First-principles data

* alpha-quartz silica, magnesium on the silicon site (MgSi), spin magnetic moments of 1 and 0 μB in charge states -1 and -2, respectively: HSE06 (remark: such energies were too low in their lab check) classical (Franck-Condon) emission energy for radiative electron capture at charge -1 3.45 eV, vertical absorption energy for exciting an electron from the defect at charge -2 to the conduction band 5.63 eV, photon energy of vertical emission on hole capture at charge -2, if radiative 2.19 eV, vertical optical ionization energy, hole to the valence band, initial charge state -1 4.38 eV
* HfCl4 on clean W(110), molecular adsorption, coverage 0.88 nm⁻²: r2SCAN+rVV10 (remark: this method missed its lab check) binding energy to the surface (negative if bound) -3.09 eV
* diamond (carbon), lattice vacancy (VC), net spin moment: 0 μB for charge 0, 1 μB for charge -1, metastable defect configuration for charge -1: DD-r2SCAN (remark: the spin is unsure; may be a broken-symmetry spin state) generalized coordinate change ΔQ, charge states 0/-1 0.39 amu^½ Å, peak atomic displacement for the 0/-1 charge-state pair 0.05 angstrom
* bare alpha-Al2O3 (0001), C atom (bonded to 2 H and 2 C; one of 2 alike) of intact adsorbed Ru(EtCp)2, coverage = 0.73/nm2: r2SCAN ΔSCF on r2SCAN+rVV10 geometries (remark: its lab check passed, but had no case like this) C 1s BE (vs. E_vac of the adsorbate-free surface, one-point calibration to experiment) 290.42 eV
* elementary step NH3* + F* → NH2* + HF* on Rh(111): RPBE//rev-vdW-DF2 (remark: a lower minimum lies just before the saddle) E_TS − E_IS, with the reactants adsorbed separately as the initial state 0.64 eV
* gas-phase oxidative addition Ru(PhEt) + Si2H6 → Ru(PhEt)(SiH3)2, PhEt: ethylbenzene: ωB97X-V atomic charge of Ru in the first reactant from Hirshfeld population analysis 0.20 e
* freestanding (001)-oriented HfO2 thin film 2 cation layers thick, cut from the ferroelectric orthorhombic Pca2_1 phase, bulk polarization along c, both surfaces with 2 H2O adsorbed apiece per 26 Å² cell, surface polarity assigned as cleaved: HSE06 on r2SCAN+rVV10 geometries (remark: the same calculation in r2SCAN+rVV10 missed its lab check; the film left that phase as it relaxed, and what it became depends on the search; rough, as the bare film leaves this phase) adsorption energy per H2O relative to the bare film (negative if favorable) -1.120 eV
* SiO2 on InGaZnO4 (both amorphous, model 2), O atom (bonded to 2 Si at 1.67 to 1.73 Å and 1 In at 2.26 Å; 5.1 Å from the defect's centre; 1.8 Å into the amorphous SiO2 from the interface) at an O vacancy (charge 0; 0.4 Å into the amorphous SiO2 from the interface) in a stack: PBEsol ΔSCF on HSE06 geometries (remark: atoms' shifts narrowly missed their lab check; one small model of the interface; includes a wider rearrangement of the stack; includes this model's interface dipole) ΔE_B(O 1s) referenced to the average line position inside the a-InGaZnO4 layer without the defect 2.16 eV, initial-state term of the O 1s XPS chemical shift, measured from the mean peak position within the amorphous InGaZnO4 layer of the model without the defect 0.94 eV, ΔBE(O 1s), final-state component, w.r.t. avg. BE inside defect-free a-InGaZnO4 1.22 eV
* isolated neutral Se–Ta diatomic system, head-on impact, CM-frame energies, lowest electronic state obtained: scalar-relativistic CCSD(T) (remark: not checked against measurements; lacks spin-orbit coupling, which matters here) distance of closest approach at 1 eV 1.768 angstrom, distance of closest approach at 3 eV 1.716 angstrom, distance of closest approach at 10 eV 1.596 angstrom, distance of closest approach at 30 eV 1.411 angstrom, distance of closest approach at 100 eV 1.147 angstrom, distance of closest approach at 300 eV 0.904 angstrom
* the gas-phase dissociative electron attachment e⁻ + NbOF → NbF⁻ + O: r2SCAN-D4//ωB97X-D3(BJ) (remark: not checked against measurements; a ground state's spin is unsure) thermochemical threshold at 0 K 6.85 eV
* polar orthorhombic (Pca21) ZrO2 with Sc on 18.8% of the cation sites and compensating vacancies on 4.69% of the O sites, no applied stress, random alloy modelled by one Zr26Sc6O61 SQS, single-domain, axis convention: 1 the longest axis, 3 parallel to P on the fluorite-referenced branch: PBEsol (remark: not checked against measurements; a more distorted form of the stress-free polar phase is lower; functionals disagree widely) piezoelectric coefficient d33 -0.6 pm/V, effective piezoelectric coefficient d33,f of a clamped film along c -0.45 pm/V
* bixbyite indium oxide, tungsten on the indium site paired with carbon on the oxygen site (WIn–CO), charge +1, C1 symmetry, local vibrational mode: the highest of 2, mainly a stretch of W-C: HSE06 at r2SCAN's lattice (remark: its lab check passed, but had no case like this) harmonic vibrational frequency 1024 1/cm
* germanium replacing one silicon atom 4.5 Å beneath the tetragonal MoSi2(110) surface terminated by molybdenum and silicon: RPBE on rescaled rev-vdW-DF2 geometries (remark: the same calculation in rev-vdW-DF2 missed its lab check on pure metals) substitution energy of Ge for Si relative to bulk Ge and bulk Si 0.71 eV
* Mo self-diffusion along the coincidence interface of Mo(110) with Ta-terminated WC-type TaN(0001), matched at 15:14 surface cells, rotated by 0.4°, TaN strained by 1.4% and -0.7%: RPBE (remark: the same calculation in r2SCAN missed its lab check; an idealized interface; metastable, as the host can rebuild around the defect) Mo self-interstitial formation energy 5.06 eV
* gaseous POBr, name: bromooxophosphorus: ωB97X-D3(BJ) zero-point vibrational energy 0.126 eV
* SiMe3(NHSiMe3) adsorbed on Ru(0001), with a quarter layer of O in hcp hollows (2×2), molecular adsorption, coverage 0.99 nm⁻²: r2SCAN+rVV10 (remark: not checked against measurements) binding energy to the surface (negative if bound) -1.40 eV
* the reaction Cu(hfac)2* → Cu(CF3C(O)CC(CF3)O)(hfac)* + H* on Al-terminated θ-CuAl2(001) precovered with 2.7 CH3 per nm², 1.83 nm² cell, hfac: hexafluoroacetylacetonate: r2SCAN+rVV10//rev-vdW-DF2 (remark: the same calculation in rev-vdW-DF2 missed its lab check on clean surfaces' barriers; the barrier may be too high, as the path starts above the reactants' lowest state; the surface itself rearranges) transition-state energy relative to the gas-phase reactant -3.33 eV, TS energy shift, covered minus clean surface, gas-referenced 0.58 eV
* clean Si(001)-2×1, reaction SiH4(g) → SiH3* + H* (dissociative adsorption) at facing atoms of two dimer rows (bare Si and bare Si), 2.36 nm² cell: transition-state theory on rev-vdW-DF2//r2SCAN+rVV10 (remark: r2SCAN+rVV10 missed its lab check on barriers; a state with two lone dangling bonds may have a lower, spin-polarized form) log10(k/s⁻¹) from the adsorbed state at 800 °C 11.7, log10(k/s⁻¹) from the adsorbed state at 1000 °C 11.7
* amorphous mixed oxide of indium, gallium and zinc in the atomic proportions 1:3:2, Zn atom (bonded to 4 O; 3.61 Å from the defect) at an O vacancy holding one H (charge -1; as H on metal; the missing O was bonded to 1 In, 1 Ga and 2 Zn; nearest metals Ga at 1.5 Å, Zn at 1.9 Å, Zn at 2.6 Å, In at 2.7 Å and Ga at 3.6 Å): r2SCAN (remark: not checked against measurements; a learned potential made the glass; it may ionize in a larger cell; metals trap two of the electrons, and in HSE06 such forms are almost never as stable as charge +1; without the cell's charged background, about 0.2 eV higher per unit of positive charge; with the core hole its sign may differ) initial-state Zn 1s core-level shift (CLS) from the mean Zn binding energy in the defect-free film -0.13 eV, Zn 1s binding energy shift in the initial-state approximation, relative to the same atom without the defect -0.26 eV
* reaction of [Cu(H2O)6]²⁺ with C7H5O2⁻ in water to give [Cu(C7H5O2)(H2O)5]⁺ and H2O, ligand, in any protonation state: benzoate: r2SCAN-D4/SMD//B3LYP-D4 with no outer waters (remark: the same calculation in ωB97M-V/SMD missed its lab check; the method's mean absolute error on like measurements is 8.8 log units) log10 of the stability constant at 25 °C 11.1
* the gas-phase dissociation InHMe⁺ → InMe + H⁺: ωB97M-V//ωB97X-D3(BJ) (remark: not checked against measurements) dissociation energy D_0 8.65 eV
* Cu (copper) in #225, step edge parallel to [010] between (100) terraces, 6-fold coordinated Cu atom (neighbors within 3.03 Å) on the stepped (401) surface with 7.1 Å wide terraces and unreconstructed single-layer steps: PBEsol outward displacement from the bulk position normal to the vicinal surface -0.13 angstrom, average bond length change relative to bulk -2.6 %, occupied d-band center relative to the Fermi level -2.30 eV
* the reaction Mo(PhEt)2(g) → Mo(s) + 3/2 cyclo[C(CHCH2)CHCHCHCHCH](g) + 2 C2H4(g), PhEt: ethylbenzene: optB88-vdW//rev-vdW-DF2 (remark: this method missed its lab check, putting depositions too far uphill) electronic energy change of the reaction, ΔE 1.54 eV, thermodynamic driving force as ΔG of reaction at 200 °C, each gas at 1 bar -0.84 eV, thermodynamic driving force as ΔG of reaction at 300 °C, each gas at 1 bar -1.30 eV, thermodynamic driving force as ΔG of reaction at 400 °C, each gas at 1 bar -1.76 eV
* CH3CH(CH3)O adsorbate on (021)-oriented C49 TiSi2 terminated by its Si plane (lattice constants a < c < b): RPBE//rev-vdW-DF2 (remark: the same calculation in rev-vdW-DF2 missed its lab check) formation energy referenced to gas-phase CH4, H2O and H2 1.81 eV